When Ta at the Σ17 (410)[001] symmetric tilt grain boundary in fcc Cu (substituting on the most open Cu site, one solute atom per 0.79 nm²) is calculated with r2SCAN meta-GGA (remark: this method missed its lab check), the segregation energy from a substitutional site in bulk Cu (negative if bound) is -1.09 eV.